First-principles data

Task: estimate the r2SCAN linear response result for Al5Mn3 in I4/mmm (transition: Curie).
Answer: Curie-Weiss temperature by linear response 105 K